Simulation summary

[r2SCAN] rhombohedral CaAg₃Sn₃ (R3̄): DOS at the Fermi level (SOC included) = 0.21 per eV per atom